First-principles data

[LDA (VWN)] PdY (space group Cmcm): electronic DOS in a window of about ±0.2 eV centered on the Fermi energy = 0.663 states/eV per atom, average electron speed at the Fermi level = 4.847 10⁵ m/s
[PBEsol] Al3CuCo2 (space group P3m1): electronic DOS in a window of about ±0.2 eV centered on the Fermi energy = 0.691 states/eV per atom, spin polarization near the Fermi level = -46.21 %, largest atomic spin magnetic moment = 1.704 Bohr magnetons, MCA energy (positive for easy-axis anisotropy) = 0.039 meV atom⁻¹, magnetocrystalline anisotropy constant K (K > 0 for an easy axis) = 0.474 MJ/m³, orbital magnetic moment of the most magnetic element = 0.086 Bohr magnetons
[r2SCAN] Sc6BC (space group P2/m), -1.6% biaxial strain in the (001) plane: electronic DOS in a window of about ±0.2 eV centered on the Fermi energy = 1.012 states/eV per atom, elastic strain energy = 5.939 meV atom⁻¹, average in-plane stress (tensile positive) = -2.857 GPa
[optB88-vdW+SOC] Be5Fe (space group F-43m), +1.5% uniaxial strain along [001]: electronic DOS in a window of about ±0.2 eV centered on the Fermi energy = 0.540 states/eV per atom, largest atomic spin magnetic moment = 1.261 Bohr magnetons, maximum absolute site-resolved orbital moment m_orb = 0.106 Bohr magnetons
[optB88-vdW] TiSi3NbC5 (space group P3m1), +1% uniaxial strain along [0001]: electronic DOS in a window of about ±0.2 eV centered on the Fermi energy = 0.308 states/eV per atom
[PBEsol] AlZn3Ba4 (space group Pmm2): electronic DOS in a window of about ±0.2 eV centered on the Fermi energy = 0.782 states/eV per atom
[AM05] CuPtCo5 (space group I4mm): electronic DOS in a window of about ±0.2 eV centered on the Fermi energy = 1.033 states/eV per atom, spin polarization near the Fermi level = -67.90 %, largest atomic spin magnetic moment = 1.654 Bohr magnetons
[r2SCAN+rVV10] LiFePb2O6 (space group I4/m): electronic DOS in a window of about ±0.2 eV centered on the Fermi energy = 0.296 states/eV per atom, spin polarization near the Fermi level = -4.18 %, largest atomic spin magnetic moment = 2.153 Bohr magnetons
[vdW-DF2] TiCo7 (space group Fm-3m), -2.25% biaxial strain in the (001) plane: electronic DOS in a window of about ±0.2 eV centered on the Fermi energy = 1.407 states/eV per atom, spin polarization near the Fermi level = -23.39 %, largest atomic spin magnetic moment = 1.205 Bohr magnetons
[HSE06] MoTiTa2Si4 (space group Pmm2): electronic DOS in a window of about ±0.2 eV centered on the Fermi energy = 0.305 states/eV per atom
[HSE06] Sn4CuAuPd4 (space group Pm): electronic DOS in a window of about ±0.2 eV centered on the Fermi energy = 0.259 states/eV per atom
[r2SCAN] In2Au2C3 (space group R3m) (remark: doubtful: the average over energy may be far from the value at the Fermi level itself, and can even change the other way): electronic DOS in a window of about ±0.2 eV centered on the Fermi energy = 0.332 states/eV per atom
[optB88-vdW] ScIrCoGe (space group F-43m): electronic DOS in a window of about ±0.2 eV centered on the Fermi energy = 0.331 states/eV per atom, average electron speed at the Fermi level = 4.394 10⁵ m/s, spin polarization near the Fermi level = 88.21 %, largest atomic spin magnetic moment = 0.954 Bohr magnetons
[HSEsol] AlFe3 (space group Fm-3m), under uniaxial strain of +0.75% in the [110] direction: electronic DOS in a window of about ±0.2 eV centered on the Fermi energy = 0.376 states/eV per atom, spin polarization near the Fermi level = -36.27 %, largest atomic spin magnetic moment = 2.885 Bohr magnetons [measured: unstrained AlFe3 (Fm-3m): ordered moment = 1.46 μB (for Fe, Fe II site, average)]
[HSE06] RhCo4Ga5 (space group P4/mmm), +1% uniaxial strain along [001], other dimensions held: electronic DOS in a window of about ±0.2 eV centered on the Fermi energy = 0.319 states/eV per atom, spin polarization near the Fermi level = -22.63 %, largest atomic spin magnetic moment = 1.230 Bohr magnetons
[PBEsol] PtYb (space group Pm-3m), biaxially strained by +2.4% in the (111) plane, cell otherwise fixed: electronic DOS in a window of about ±0.2 eV centered on the Fermi energy = 0.264 states/eV per atom, average electron speed at the Fermi level = 2.979 10⁵ m/s, elastic strain energy = 14.72 meV atom⁻¹, average in-plane stress (tensile positive) = 4.897 GPa
[MS1] Ir2MgSi2 (space group Pmmn): electronic DOS in a window of about ±0.2 eV centered on the Fermi energy = 0.287 states/eV per atom
[rSCAN] Cd2Ti6P (space group P-62m): electronic DOS in a window of about ±0.2 eV centered on the Fermi energy = 1.275 states/eV per atom
[PBEsol] Al5N2PAs2 (space group Imm2): electronic DOS in a window of about ±0.2 eV centered on the Fermi energy = 0.054 states/eV per atom
[PBEsol] Nb5Te4 (space group I4/m), under +1.12% shear between [001] and [100]: electronic DOS in a window of about ±0.2 eV centered on the Fermi energy = 0.585 states/eV per atom, elastic strain energy = 0.567 meV atom⁻¹, τ = 0.767 GPa
[HSE06] RuTi2Ge2 (space group P4/mbm): electronic DOS in a window of about ±0.2 eV centered on the Fermi energy = 0.321 states/eV per atom
[LDA] GaAu4Ba2Ge3 (space group P-4m2): electronic DOS in a window of about ±0.2 eV centered on the Fermi energy = 0.475 states/eV per atom
[r2SCAN+D3(BJ)] Li4SrGe3 (space group P4/mmm): electronic DOS in a window of about ±0.2 eV centered on the Fermi energy = 0.430 states/eV per atom
[HSE06] Sn3Pd2 (space group P-3m1): electronic DOS in a window of about ±0.2 eV centered on the Fermi energy = 0.353 states/eV per atom
[r2SCAN] W2B3 (space group Cmcm), fixed Cr2B3 cell: electronic DOS in a window of about ±0.2 eV centered on the Fermi energy = 0.296 states/eV per atom, Hill-averaged shear modulus GH = 344.4 GPa, Hill-averaged Young's modulus = 891.4 GPa, ν_VRH = 0.294, longitudinal sound velocity vl (polycrystalline) = 8.281 km/s, polycrystalline transverse sound velocity = 4.472 km/s
[AM05] RhCs2Cl5 (space group P4/mmm): electronic DOS in a window of about ±0.2 eV centered on the Fermi energy = 0.949 states/eV per atom, largest atomic spin magnetic moment = 0.214 Bohr magnetons
[r2SCAN] BAl3AsSb3 (space group P3m1): electronic DOS in a window of about ±0.2 eV centered on the Fermi energy = 0.078 states/eV per atom
[v2-sregTM] PdBaSiGe2 (space group I4mm), (001) in-plane biaxial strain of +0.75%: electronic DOS in a window of about ±0.2 eV centered on the Fermi energy = 0.398 states/eV per atom
[r2SCAN+SOC] Sr2TaPt4Si3 (space group P-4m2): electronic DOS in a window of about ±0.2 eV centered on the Fermi energy = 0.535 states/eV per atom
[MS1] Cu7Co (space group Fm-3m) (remark: not the ground state): electronic DOS in a window of about ±0.2 eV centered on the Fermi energy = 0.332 states/eV per atom, spin polarization near the Fermi level = -10.21 %, largest atomic spin magnetic moment = 1.825 Bohr magnetons
[PBEsol] CoRu3Sc2 (space group R-3m), under uniaxial strain of -1% in the [0001] direction: electronic DOS in a window of about ±0.2 eV centered on the Fermi energy = 0.925 states/eV per atom, spin polarization near the Fermi level = -22.97 %, largest atomic spin magnetic moment = 0.622 Bohr magnetons, MCA energy (positive for easy-axis anisotropy) = 0.029 meV atom⁻¹, magnetocrystalline anisotropy constant K (K > 0 for an easy axis) = 0.309 MJ/m³, orbital magnetic moment of the most magnetic element = 0.069 Bohr magnetons
[MS2] WCaF6 (space group Fm-3m): electronic DOS in a window of about ±0.2 eV centered on the Fermi energy = 1.875 states/eV per atom